| crystal | symmetry | system | theory | result |
|---|---|---|---|---|
| tetragonal Al3Ti8O16 | No. 115 | - | r2SCAN | density 4.13 g/cm^3; energy relative to competing phases 75 meV per atom; atomisation energy per atom 6.57 eV per atom; electronic density of states at the Fermi level N(E_F) 0.09 per eV per atom |
| monoclinic Bi10Mo3O24 | No. 5 | - | HSE06 | volume per atom 16.1 Å3/atom |
| trigonal Li2LaScCd2BiSbAs2 | No. 156 | - | r2SCAN | volume per atom 25.2 Å3/atom |
| rhombohedral Zr3BeB3N | No. 160 | spin-orbit: if heavy | phonons alone in r2SCAN, at 300 K | phonon contribution to the electrical resistivity at room temperature at the r2SCAN level, with any spin-orbit coupling (SOC) correction included 16.21 uOhm cm; electron mean free path λ at room temperature (r2SCAN, with any SOC correction) 19.6 nm |